We ran TASK on an O vacancy decorated with NH near the interface of amorphous HfO2 on amorphous In2O3 (1.0 Å into the amorphous HfO2 from interface 1) (remark: one site in one model; the passivant doesn't stay bonded at the defect; its depth differs with its charge; the same calculation in HSE06 missed its lab check) and found that its trap energy E_T − E_V for the +4/+3 transition, with respect to the a-In2O3 valence band is 0.90 eV and its trap energy E_T − E_V for the +3/+1 transition, with respect to the a-In2O3 valence band is 0.81 eV.